HSE06 gives a pair made of Sn replacing Hf and a missing O atom in monoclinic hafnia (charge -1, spin 1/2, on the O site with 3 Hf at a mean 2.08 Å, about C1 symmetry, nucleus: O with 3 Hf at 2.07 to 2.15 Å, 2.89 Å from the atom with the most spin) a PAW-sphere p spin population of the atom of 0.011 electrons.
HSE06 predicts that a pair made of Zr replacing Si and a missing O atom in alpha-quartz silicon dioxide (charge -1, spin 1/2, about C1 symmetry, nucleus: O with 2 Si at 1.61 to 1.62 Å, 3.55 Å from the atom with the most spin) has a PAW-sphere p spin population of the atom of 0.003 electrons.
HSE06 gives Ge on Si's site next to a vacancy of N in β-Si3N4 (P63/m) (charge 0, spin 1/2, on the N site with 3 Si at a mean 1.73 Å, about Cs symmetry, nucleus: N with 3 Si at 1.71 to 1.72 Å, 4.69 Å from the atom with the most spin) a PAW-sphere p spin population of the atom of 0.053 electrons.
HSE06 gives a pair made of Mg replacing Al and a missing O atom in α-aluminum oxide (R-3c) (charge 0, spin 1/2, about C1 symmetry, nucleus: O with 4 Al at 1.85 to 2.00 Å, 1.96 Å from the atom with the most spin) a PAW-sphere p spin population of the atom of 0.025 electrons.